Simulation summary

α-quartz SiO2 [P3221, No. 154], zirconium replacing silicon paired with sulfur replacing oxygen, net spin 1 μB at charge +3 and 0 μB at charge +2, in a metastable form at charge +3 by HISS (remark: it has rearranged away from the named sites; an unsure charge correction; this method missed its lab check) → (+2/+3) CTL above the VBM 0.50 eV, (+2/+3) CTL below the CBM 8.47 eV
diamond cubic Si [Fd-3m, No. 227], substitutional sulfur paired with substitutional gallium, in its lowest form at each charge by r2SCAN → (0/+1) CTL above the VBM 0.62 eV, pressure derivative of the (+1/0) level position above the valence-band maximum -6 meV/GPa, d[EC − ε(+1/0)]/dP -12 meV/GPa
cubic TiSrO3, beryllium replacing titanium by r²SCAN with HSE06 band edges (remark: the host's gap is unsure; the carriers probably lie mostly on the host's atoms) → (-2/+2) CTL above the VBM 0.99 eV, (-2/+2) CTL below the CBM 2.34 eV
extra Ag atom in phosphosilicate glass with one P to eight Si, mean over cells' lowest sites by r²SCAN+rVV10 on r²SCAN geometries (remark: not checked against measurements; the glass is a bond-switching model; charge or spin leaves the guest in some cells; inside a band) → (+1/+2) CTL above the VBM -0.79 eV
ordered Mg0.5Zn0.5Se [P-4m2, No. 115], fluorine replacing selenium, an ordered alloy by DD-RSH-CAM (remark: this method missed its lab check) → (-1/+1) CTL above the VBM 2.96 eV, (-1/+1) CTL below the CBM 0.79 eV
3C-SiC [F-43m], C on Si's site next to C on Si's site, in its lowest form at each charge by HSE06 (remark: the pair may not be bound; not checked against measurements) → (0/+1) CTL above the VBM 0.21 eV, pressure derivative of the (+1/0) level position above the valence-band maximum -25 meV/GPa, d[EC − ε(+1/0)]/dP 22 meV/GPa
P_N in free-standing monolayer β-ZrNCl by r²SCAN+rVV10 with spin–orbit coupling (remark: one charge is never the lowest in HSE06 (negative U); such values missed their lab check) → (+1/+2) CTL above the VBM 1.31 eV, (+1/+2) CTL below the CBM 0.88 eV, ε(+2/+1) vs. vacuum -5.63 eV, (0/+1) CTL above the VBM 0.42 eV, (0/+1) CTL below the CBM 1.77 eV, ε(+1/0) vs. vacuum -6.53 eV
luzonite-type Ga0.75Al0.25As, titanium replacing gallium, an ordered alloy by DD-RSH-CAM (remark: less sure for a partly filled d or f shell; this method missed its lab check) → (0/+1) CTL above the VBM 0.22 eV, (0/+1) CTL below the CBM 1.67 eV, (-1/0) CTL above the VBM 1.28 eV, (-1/0) CTL below the CBM 0.61 eV